When CuAgGa2Se4 (I-4) is calculated with DFT (PBEsol) (remark: doubtful: the gap is so narrow that the bands may be crossed or inverted), the calculated E_gap is 0.12 eV.

When a neutral palladium-on-yttrium antisite defect (Pd_Y) (18-fold site) in YPd3AuB (P-31m) (36-atom cell, from the pure elements) is calculated with DFT (PBEsol), the ΔE_f is 2.66 eV.

We ran HSE06 hybrid DFT on MgZn7S4Se4 (P3m1) and found that its calculated maximum gap around the Fermi energy is 2.630 eV and its calculated electronic gap between occupied and empty levels is 2.630 eV.

When the (11-20) facet of Ti2Ni3Cu (P-3m1) (4.1 Å film) is calculated with HSE06 hybrid DFT, the calculated E_gap is 0.00 eV.